First-principles data

W3C (space group Pnma, orthorhombic) ((010) biaxial strain, ε = -2.4%) was studied in r²SCAN, where its maximum first-shell bond length around tungsten equals 2.200 Å and its out-of-plane strain ε_⊥ for the (010) orientation equals 2.608 %.

Within PBE+D3(BJ), W4SeS7 (space group Cm, monoclinic) ((100) biaxial strain, ε = -2.4%) is found to have a maximum first-shell bond length around tungsten of 2.517 Å and an out-of-plane strain ε_⊥ for the (100) orientation of 0.843 %.

W2MoVS8 (space group Pmm2) (-0.75% biaxial strain in the (010) plane) was studied in PBE+D3(BJ), where its maximum first-shell bond length around tungsten equals 2.398 Å and its out-of-plane strain ε_⊥ for the (010) orientation equals 0.243 %.

FeWSn2 (space group P2_1, monoclinic) ((010) biaxial strain, ε = +0.8%) was studied in GGA-PBE, where its maximum first-shell bond length around tungsten equals 3.079 Å and its out-of-plane strain ε_⊥ for the (010) orientation equals -0.623 %.

HfWO4 (space group Pc, monoclinic) (under uniaxial strain of +3% in the [001] direction) was studied in GGA-PBEsol, where its maximum first-shell bond length around tungsten equals 2.184 Å.

W3MoGeSi7 (space group Pmm2, orthorhombic) was studied in r²SCAN, where its maximum first-shell bond length around tungsten equals 2.680 Å.

WMo3S4Se4 (space group Cm) (+3% uniaxial strain along [001]) was studied in PBE+D3(BJ), where its maximum first-shell bond length around tungsten equals 2.529 Å and its mean lateral strain ε_lat equals -0.536 %.

WMoS2Se2 (space group Pm, monoclinic) ((001) biaxial strain, ε = +3%) was studied in r2SCAN+D3(BJ), where its maximum first-shell bond length around tungsten equals 2.546 Å and its out-of-plane strain ε_⊥ for the (001) orientation equals -1.607 %.

WMo (space group Ama2, orthorhombic) (under uniaxial strain of -1.2% in the [010] direction) was studied in r²SCAN, where its maximum first-shell bond length around tungsten equals 3.099 Å and its mean lateral strain ε_lat equals 0.417 %.

Nb2WMoSe8 (space group Imm2, orthorhombic) ((010) biaxial strain, ε = +2%) was studied in PBE+D3(BJ), where its maximum first-shell bond length around tungsten equals 2.561 Å and its out-of-plane strain ε_⊥ for the (010) orientation equals -0.765 %.

Within PBE+D3(BJ), W4S5Se3 (space group Cm, monoclinic) (under uniaxial strain of -0.5% in the [001] direction) is found to have a maximum first-shell bond length around tungsten of 2.530 Å and a mean lateral strain ε_lat of 0.084 %.

Within PBE+D3(BJ), W3MoSe8 (space group Pmm2, orthorhombic) (under uniaxial strain of +1.2% in the [010] direction) is found to have a maximum first-shell bond length around tungsten of 2.535 Å and a mean lateral strain ε_lat of -0.059 %.

Within r2SCAN+D3(BJ), Ta2WMoS8 (space group Cm, monoclinic) ((001) biaxial strain, ε = +0.8%) is found to have a maximum first-shell bond length around tungsten of 2.425 Å and an out-of-plane strain ε_⊥ for the (001) orientation of -0.348 %.

WMo4 (space group Fmmm) was studied in GGA-PBE, where its maximum first-shell bond length around tungsten equals 2.746 Å.

Within r2SCAN+D3(BJ), WMoS3Se (space group Cm, monoclinic) ((100) biaxial strain, ε = +0.75%) is found to have a maximum first-shell bond length around tungsten of 2.529 Å and an out-of-plane strain ε_⊥ for the (100) orientation of -0.413 %.

Within PBE+D3(BJ), W3MoS8 (space group Imm2, orthorhombic) (under uniaxial strain of -2% in the [100] direction) is found to have a maximum first-shell bond length around tungsten of 2.413 Å and a mean lateral strain ε_lat of 0.332 %.

Within r²SCAN, TiTaW6 (space group Pmmm, orthorhombic) ((001) biaxial strain, ε = +0.8%) is found to have a maximum first-shell bond length around tungsten of 2.786 Å and an out-of-plane strain ε_⊥ for the (001) orientation of -0.680 %.

Within r2SCAN+D3(BJ), W3MoS2Te6 (space group Pm, monoclinic) (under uniaxial strain of -1.2% in the [100] direction) (remark: doubtful: the result may have an error that comes from the set-up or the analysis) is found to have a maximum first-shell bond length around tungsten of 2.821 Å.

Within GGA-PBE, Nb2WMo (space group Pmm2, orthorhombic) (at p = 12 GPa) is found to have a maximum first-shell bond length around tungsten of 2.776 Å and a volumetric change of -4.737 %.

W3MoS5Se3 (space group Pm) (at 2 GPa) was studied in rev-vdW-DF2, where its maximum first-shell bond length around tungsten equals 2.536 Å and its volumetric change equals -3.837 %.

TaWSe4 (space group C2/m, monoclinic) ((100) biaxial strain, ε = -1.5%) was studied in PBE+D3(BJ), where its maximum first-shell bond length around tungsten equals 2.544 Å and its out-of-plane strain ε_⊥ for the (100) orientation equals 0.517 %.

Within GGA-PBE, WV3O8 (space group Pmmm) is found to have a maximum first-shell bond length around tungsten of 1.995 Å.

TiWO5 (space group Pmc21) was studied in GGA-PBEsol, where its maximum first-shell bond length around tungsten equals 1.880 Å.

W4Mo3 (space group Fmm2, orthorhombic) (under uniaxial strain of +2% in the [010] direction) was studied in GGA-PBEsol, where its maximum first-shell bond length around tungsten equals 2.757 Å and its mean lateral strain ε_lat equals -0.567 %.